Simulation summary

compound & space group & system & theory & remark & F diffusion activation energy E$_a$ (defect-free crystal, universal MLIP MD) [eV] \\
\hline
F$_7$ScZr & P2$_1$2$_1$2 & element: F, temperature: 800, vacancies: 0 & PET-MAD, by classical dynamics & from simulated cells that differ widely & 0.45 \\
F$_6$K$_3$La & P2$_1$/c & element: F, temperature: 800, vacancies: 0 & PET-MAD, by classical dynamics & - & 0.42 \\